Simulation summary

| Formula | Space group | Theory | Formation enthalpy [eV per atom] |
|---|---|---|---|
| GeSiO4 | P21/c | SevenNet-0+D3(BJ) (machine-learned potential) | -2.24 |
| Au₃CuSn₄ | C2/m, monoclinic | PBEsol | -0.19 |